Simulation summary

OH-terminated amorphous Al$_{2}$O$_{3}$ (7.2 OH nm⁻²), C atom (bonded to 3 H and N; one of 6 alike) of intact adsorbed SiH(NMe2)3, adsorbate coverage of 0.90 per nm² by r2SCAN ΔSCF on r2SCAN+rVV10 geometries (remark: not checked against measurements; one small patch, and a learned potential made the glass; the surface is metastable, as it has a lower form) → core-level C 1s binding-energy shift (relative to C bonded to 3 H and N in gaseous SiH(NMe2)3) 0.19 eV
amorphous oxide of In and Zn in the atomic ratio 1:5, H atom (of a hydroxyl; nearest O at 1.006 and 1.64 Å; its O has Zn at 1.97 Å (which has 4 O), Zn at 2.13 Å (4 O), In at 2.30 Å (5 O)) at interstitial H (charge -1; as a hydroxyl; nearest metals Zn at 2.3 Å, Zn at 2.3 Å, Zn at 2.5 Å, Zn at 2.5 Å and In at 2.6 Å) by DFT-r2SCAN (remark: such values missed their lab check, which had only other elements; a learned potential made the glass; it may ionize in a larger cell; metals trap two of the electrons, and in HSE06 such forms are almost never as stable as charge +1) → quadrupole coupling C_Q of ²H 0.176 MHz, field-gradient asymmetry η 0.05
lone Re ad-atom directly on GaN(10$\bar{1}$0), with no layer in between, unreacted adsorbed state by DFT-PBEsol (remark: the same calculation in r2SCAN+rVV10 missed its lab check; rests on an intact structure that is metastable against reacting with the surface) → binding energy against the free atom (positive if bound) 4.00 eV
VSi$_{2}$ [P6$_{2}$22, no. 180], freestanding nanowire (growth direction [0001], diameter 0.61 nm), modeled as a periodic V$_{5}$Si$_{10}$ cell of 15 atoms by PBEsol on rescaled r2SCAN geometries (remark: not checked against measurements; partly reconstructed from the ideal cut) → excess energy over the bulk crystal (0 K) 1.106 eV/atom, excess energy per nominal surface area (0 K) 2.18 J/m²
slab of Si(111) whose top-layer atoms are each capped with one H, etch step (*Si)3Si• + IF5(g) → (*Si)3SiF + IF4(g) (the dangling bond taking F from IF5), A$_{cell}$ = 1.15 nm² by RPBE//r2SCAN+rVV10 (remark: not checked against measurements; a state is metallic, and so sensitive to the k-mesh) → reaction energy (from the separated reactants to the adsorbed products, before desorption) -2.23 eV, desorption energy of the gaseous product 0.25 eV
protonolysis reaction SnH(CH$_{3}$)$_{3}$(g) + H$_{2}$(g) → SnH$_{2}$(CH$_{3}$)$_{2}$(g) + CH$_{4}$(g) by ωB97X-D3(BJ) → reaction entropy at 298 K and 1 bar 16.3 J/(mol K), zero-point contribution to the reaction enthalpy 14.4 kJ/mol
amorphous SiO$_{2}$ slab with 4.1 Si-bound CH$_{3}$ groups per nm² of surface, etch step (*O)2Si(CH3)2 + H2O(g) → (*O)2Si(CH3)(OH) + CH4(g) (H2O replacing CH3), Si site, starting coordination 2 O (1.64, 1.65 Å) + 2 C (1.84, 1.85 Å), rupture of the 1.85 Å bond, lateral cell area 1.45 nm² by rev-vdW-DF2//r2SCAN+rVV10 (remark: not checked against measurements; one patch of a glass that a learned potential made; one site of one small amorphous model) → adsorption energy before reaction (negative if bound) -0.41 eV
short-circuited TiN(111)/HfO$_{2}$(001)/TiN(111) capacitor with a polar Pca2_1 film and Ti-terminated electrodes, 8 cation planes thick, rock-salt TiN strained to fit the film, abrupt single-domain model, polarization counted from cubic fluorite, with 1/2 O removed for each outermost cation at its top interface, polarized toward the top interface by r2SCAN+rVV10 (remark: not checked against measurements) → out-of-plane electric field in the film (negative if it opposes the polarization) -3.8 MV/cm